Computed values

optPBE-vdW predicts that the (100) surface of HfNb2VC4 (I4/mmm) (6.6 Å film) (remark: doubtful: it includes the strain energy of another functional's geometry) has an E_surf of 1.6 J m-2.
DFT-PBEsol predicts that the (010) face of monoclinic scandium bismuth selenide Sc6BiSe3 (P21/m) (7.7 Å film) has an E_surf of 1.1 J m-2.